DFT results

- LaRuSiO5 [C2/c]: PET-OMat, harmonic, on a structure that the potential relaxed and DFT didn't lowest Γ-point optical phonon frequency from a machine-learned potential (negative if imaginary) 38 1/cm, highest Γ-point phonon frequency without LO-TO splitting (machine-learning potential) 894 1/cm, minimum phonon frequency over cell-doubling q-points with a machine-learned interatomic potential (negative values denote imaginary frequencies) 37 1/cm, largest imaginary phonon frequency from a machine-learning potential (given as negative, 0 if none) 0 1/cm, highest phonon wavenumber calculated with a machine-learning force field 904 1/cm, first moment of the normalised phonon DOS from a machine-learned potential 392 1/cm
- Y2NbO5 [C2/m]: PET-MAD, harmonic, on a structure that the potential relaxed and DFT didn't lowest Γ-point optical phonon frequency from a machine-learned potential (negative if imaginary) 126 1/cm, highest Γ-point phonon frequency without LO-TO splitting (machine-learning potential) 731 1/cm, minimum phonon frequency over cell-doubling q-points with a machine-learned interatomic potential (negative values denote imaginary frequencies) 56 1/cm, largest imaginary phonon frequency from a machine-learning potential (given as negative, 0 if none) 0 1/cm, highest phonon wavenumber calculated with a machine-learning force field 731 1/cm, first moment of the normalised phonon DOS from a machine-learned potential 334 1/cm
- SrHf2CoP4 [C2/m]: PET-OMat, harmonic, on a structure that the potential relaxed and DFT didn't lowest Γ-point optical phonon frequency from a machine-learned potential (negative if imaginary) 38 1/cm, highest Γ-point phonon frequency without LO-TO splitting (machine-learning potential) 403 1/cm, minimum phonon frequency over cell-doubling q-points with a machine-learned interatomic potential (negative values denote imaginary frequencies) 22 1/cm, largest imaginary phonon frequency from a machine-learning potential (given as negative, 0 if none) 0 1/cm, highest phonon wavenumber calculated with a machine-learning force field 406 1/cm, first moment of the normalised phonon DOS from a machine-learned potential 206 1/cm
- Mg3Ga2O4 [P21/m]: PET-MAD, harmonic, on a structure that the potential relaxed and DFT didn't lowest Γ-point optical phonon frequency from a machine-learned potential (negative if imaginary) 8 1/cm, highest Γ-point phonon frequency without LO-TO splitting (machine-learning potential) 720 1/cm, minimum phonon frequency over cell-doubling q-points with a machine-learned interatomic potential (negative values denote imaginary frequencies) -5 1/cm, highest phonon wavenumber calculated with a machine-learning force field 727 1/cm
- La3Th4Ga3 [P63mc]: PET-MAD, harmonic, on a structure that the potential relaxed and DFT didn't lowest Γ-point optical phonon frequency from a machine-learned potential (negative if imaginary) -30 1/cm, highest Γ-point phonon frequency without LO-TO splitting (machine-learning potential) 144 1/cm, minimum phonon frequency over cell-doubling q-points with a machine-learned interatomic potential (negative values denote imaginary frequencies) -34 1/cm, largest imaginary phonon frequency from a machine-learning potential (given as negative, 0 if none) -34 1/cm, highest phonon wavenumber calculated with a machine-learning force field 148 1/cm
- Ni3In10 [R-3m]: PET-MAD, harmonic, on a structure that the potential relaxed and DFT didn't lowest Γ-point optical phonon frequency from a machine-learned potential (negative if imaginary) 32 1/cm, highest Γ-point phonon frequency without LO-TO splitting (machine-learning potential) 201 1/cm, minimum phonon frequency over cell-doubling q-points with a machine-learned interatomic potential (negative values denote imaginary frequencies) 18 1/cm, largest imaginary phonon frequency from a machine-learning potential (given as negative, 0 if none) 0 1/cm, highest phonon wavenumber calculated with a machine-learning force field 208 1/cm, first moment of the normalised phonon DOS from a machine-learned potential 116 1/cm
- Sr4CoN3 [I4/mmm]: PET-OMat, harmonic, on a structure that the potential relaxed and DFT didn't lowest Γ-point optical phonon frequency from a machine-learned potential (negative if imaginary) 52 1/cm, highest Γ-point phonon frequency without LO-TO splitting (machine-learning potential) 714 1/cm, minimum phonon frequency over cell-doubling q-points with a machine-learned interatomic potential (negative values denote imaginary frequencies) 16 1/cm, largest imaginary phonon frequency from a machine-learning potential (given as negative, 0 if none) 0 1/cm, highest phonon wavenumber calculated with a machine-learning force field 724 1/cm, first moment of the normalised phonon DOS from a machine-learned potential 214 1/cm
- SrMg2O3 [Immm]: PET-MAD, harmonic, on a structure that the potential relaxed and DFT didn't lowest Γ-point optical phonon frequency from a machine-learned potential (negative if imaginary) 118 1/cm, highest Γ-point phonon frequency without LO-TO splitting (machine-learning potential) 575 1/cm, minimum phonon frequency over cell-doubling q-points with a machine-learned interatomic potential (negative values denote imaginary frequencies) 71 1/cm, largest imaginary phonon frequency from a machine-learning potential (given as negative, 0 if none) 0 1/cm, highest phonon wavenumber calculated with a machine-learning force field 688 1/cm, first moment of the normalised phonon DOS from a machine-learned potential 345 1/cm
- CuGaO [C2/m]: PET-MAD, harmonic, on a structure that the potential relaxed and DFT didn't lowest Γ-point optical phonon frequency from a machine-learned potential (negative if imaginary) 21 1/cm, highest Γ-point phonon frequency without LO-TO splitting (machine-learning potential) 784 1/cm, minimum phonon frequency over cell-doubling q-points with a machine-learned interatomic potential (negative values denote imaginary frequencies) -59 1/cm, largest imaginary phonon frequency from a machine-learning potential (given as negative, 0 if none) -59 1/cm, highest phonon wavenumber calculated with a machine-learning force field 811 1/cm
- ZnSnO [P3m1]: PET-MAD, harmonic, on a structure that the potential relaxed and DFT didn't lowest Γ-point optical phonon frequency from a machine-learned potential (negative if imaginary) 17 1/cm, highest Γ-point phonon frequency without LO-TO splitting (machine-learning potential) 553 1/cm, minimum phonon frequency over cell-doubling q-points with a machine-learned interatomic potential (negative values denote imaginary frequencies) -20 1/cm, largest imaginary phonon frequency from a machine-learning potential (given as negative, 0 if none) -20 1/cm, highest phonon wavenumber calculated with a machine-learning force field 553 1/cm
- NbWCo2 [P-3]: PET-OMat, harmonic, on a structure that the potential relaxed and DFT didn't lowest Γ-point optical phonon frequency from a machine-learned potential (negative if imaginary) -36 1/cm, highest Γ-point phonon frequency without LO-TO splitting (machine-learning potential) 292 1/cm, minimum phonon frequency over cell-doubling q-points with a machine-learned interatomic potential (negative values denote imaginary frequencies) -36 1/cm, largest imaginary phonon frequency from a machine-learning potential (given as negative, 0 if none) -36 1/cm, highest phonon wavenumber calculated with a machine-learning force field 292 1/cm
- Cu2RhO2F [P21/m]: PET-MAD, harmonic, on a structure that the potential relaxed and DFT didn't lowest Γ-point optical phonon frequency from a machine-learned potential (negative if imaginary) 97 1/cm, highest Γ-point phonon frequency without LO-TO splitting (machine-learning potential) 684 1/cm, minimum phonon frequency over cell-doubling q-points with a machine-learned interatomic potential (negative values denote imaginary frequencies) 31 1/cm, largest imaginary phonon frequency from a machine-learning potential (given as negative, 0 if none) 0 1/cm, highest phonon wavenumber calculated with a machine-learning force field 685 1/cm, first moment of the normalised phonon DOS from a machine-learned potential 327 1/cm